Computed values

Formula & Symmetry & Case & Method & Remark & Result \\
\hline
Sc$_4$Mg$_3$Fe & P4/mmm, tetragonal & - & r2SCAN & - & B$_0$ 53 GPa \\
CuPt-ordered InGaP$_2$ & - & - & r2SCAN & - & minimum anti-site pair energy -0.29 eV \\
Ta$_2$MoBe$_2$ & P4/mbm, tetragonal & - & r2SCAN & - & total magnetic moment per atom 0.00 μ_B/atom \\
Zr$_2$AlB$_6$ & P6/mmm, hexagonal & - & r2SCAN & - & V/N 9.7 Å^3/atom \\
CaTi$_2$SnO$_6$ & Pmn2$_1$, orthorhombic & - & HSE06 & - & calculated VBM–CBM gap 2.17 eV \\
β-Zr$_2$O(PO$_4$)$_2$ & - & - & r2SCAN & - & formation energy from the elements -3.09 eV atom⁻¹ \\
PbHf(BO$_3$)$_2$ & R-3, rhombohedral & - & r2SCAN & - & B$_0$ 116 GPa \\
Ti$_7$SiN$_8$ & Fm-3m, cubic & beryllium in an interstitial position (Be$_{\mathrm{i}}$) & r2SCAN & with the framework broken & binding energy for single-Be insertion -2.96 eV \\